Computed values

crystal; system; method; DFT-MD volume of the crystalline solid at 1000 K [Å3/atom]
wurtzite-derived ZnTiN2; temperature: 1000, phases: crystal; r²SCAN+rVV10; 12.11